Simulation summary

r²SCAN+rVV10 gives the etch step (*Si)(*SiH)2SiH + HBr(g) → (*Si)(*SiH)2SiBr + H2(g) (HBr replacing H) on H-Si(110) surface with each top Si atom singly terminated (cell area 1.25 nm²) (remark: its k-points omit Γ, so the gap may be too wide) a lowest unoccupied level of the slab (after the step, with any gaseous product gone, relative to vacuum) of -3.39 eV.